[DFT (PBE)] gamma-Ni: magnetization M = 0.6 μ_B/atom [measured: saturation moment per atom = 0.604 μB (extrapolated to 0 K)]